gaseous [(InI3)2]⁺, doublet, rearranged, cation of: indium triiodide dimer by ωB97X-D3(BJ) -> In-In distance 3.473 Å, shortest In-I distance 2.566 Å